Calculated properties

| Compound | Symmetry | Case | Method | Remark | Result |
|---|---|---|---|---|---|
| CoSi | P213 | (201) surface, outer planes as cut: Co/Co/Co/Co at depths of 0.0/0.2/0.6/0.7 Å | r²SCAN+rVV10//rev-vdW-DF2 | not checked against measurements | specific surface energy (at mid-range chemical potentials) 3.21 J m⁻² |
| Al(CH3)2 adsorbed on Al/Ni-terminated NiAl(110) precovered with 3.7 (Cp) per nm² | - | 1.64 nm² cell | r²SCAN+rVV10//rev-vdW-DF2 | the same calculation in rev-vdW-DF2 missed its lab check on clean surfaces; an adsorbed state may be short-lived; the clean surface's cell may differ in width | coverage-induced change in adsorption energy from the clean surface (positive if weaker) 0.82 eV |
| zero-bias MIM junction of FE Hf$_{0.5}$Zr$_{0.5}$O$_{2}$(001) (Pca2_1) with W(110) on both sides | - | 8 cation planes thick, ordered alloy, bcc W strained to fit the film, abrupt single-domain model, polarization counted from cubic fluorite, with 1 O removed for each outermost cation at its top interface, polarized toward the top interface, at the interface that the polarization points toward | r²SCAN+rVV10 | not checked against measurements; the film reconstructed here | out-of-plane separation Δz between the film's outermost cations and the electrode's terminating plane 2.42 Å; corrugation of the electrode plane nearest the film 0.24 Å; net charge of the nearer electrode half by Bader partitioning, normalised to interface area -5.04 e/nm² |
| In-Ga-Zn oxide (amorphous, 10:1:1 metal atomic ratio) | - | O atom (bonded to 4 In; 2.90 Å from the defect) at interstitial H (charge -1; as a hydroxyl; nearest metals Zn at 2.5 Å, In at 2.6 Å, In at 2.7 Å, In at 3.4 Å and In at 3.6 Å) | DFT-r2SCAN | not checked against measurements; a learned potential made the glass; it may ionize in a larger cell; metals trap two of the electrons, and in HSE06 such forms are almost never as stable as charge +1; includes a lasting rearrangement of the glass; without the cell's charged background, about 0.2 eV higher per unit of positive charge; with the core hole its sign may differ | initial-state O 1s core-level shift (CLS) from the mean O binding energy in the defect-free film 0.26 eV; initial-state ΔBE(O 1s) vs. the same atom without the defect 0.04 eV |